First-principles data

Task: estimate the r2SCAN meta-GGA result for Nb8RuIr3Co12 (space group R-3m).
Answer: density of electronic states g(E) within roughly 0.4 eV on either side of the Fermi level 1.402 states/eV per atom

Q: What does r2SCAN meta-GGA give for a two-dimensional structure of NiV₂F₁₂ (space group P1̄) (1L)?
A: The calculated band gap E_g is 1.49 eV.

Q: What does HSE06 hybrid DFT give for a (100) thin film of Nb₂Au (~8 Å thick, outermost Nb replaced by Zr)?
A: The work function is 3.54 eV.

Task: estimate the r2SCAN meta-GGA result for the neutral Pt vacancy in Rh₆PtGa (space group C2/m) (32 atoms/cell).
Answer: density of electronic states g(E) within roughly 0.4 eV on either side of the Fermi level 1.121 states/eV per atom

Task: estimate the PET-OMat-S (machine-learned potential) result for Sr substituting for U in UReB3 (space group P63/mmc) (1 in 6).
Answer: substitutional energy 3.53 eV

Task: estimate the DFT (PBEsol) result for a (100) thin film of ordered Hf₀.₅Zr₀.₅SnS₄ (~12 Å thick).
Answer: electron affinity 5.59 eV

Task: estimate the MACE-MPA-0+D3(BJ) (machine-learned potential) result for a neutral H vacancy in a sheet of LiH2N (48-atom cell, from the pure elements).
Answer: formation enthalpy 2.25 eV

Q: What does DFT (PBEsol) give for W-site Pd in hP12-WB₂ (6.25% Pd substitution)?
A: The density of electronic states g(E) within roughly 0.4 eV on either side of the Fermi level is 0.269 states/eV per atom.

Q: What does DFT (PBEsol) give for Pt-site Cu in Zr₂PtSi₂ (space group P4/mbm) (substitution level 1/6)?
A: The substitutional energy is 1.85 eV.

Task: estimate the r2SCAN meta-GGA result for N substituting for S (site 3 of 4) in a sheet of Sn3GeS4Se4 (1 in 12).
Answer: calculated widest band gap in the vicinity of the Fermi level 0.810 eV and calculated gap between the highest occupied and lowest unoccupied levels 0.000 eV

Q: What does r2SCAN meta-GGA give for the (110) surface of Pt8Pd (space group I4/mmm) (17.6 Å film)?
A: The density of electronic states g(E) within roughly 0.2 eV on either side of the Fermi level is 1.736 states/eV per atom.

Task: estimate the r²SCAN+SOC result for the (100) surface of SrLa7 (space group Immm) (9.2 Å film) (remark: doubtful: it includes the strain energy of another functional's geometry).
Answer: γ_surf 0.76 J/m2